Calculated properties

Q: What does vdW-DF2 give for Sr2CdGeN (P21/m) (-2% biaxial strain in the (001) plane)?
A: The computed VBM–CBM gap is 0.00 eV.

Q: What does DFT-r2SCAN give for AgAuIn4 (P-6m2) (remark: doubtful)?
A: The DOS near EF (about ±0.4 eV) is 0.303 states/eV per atom.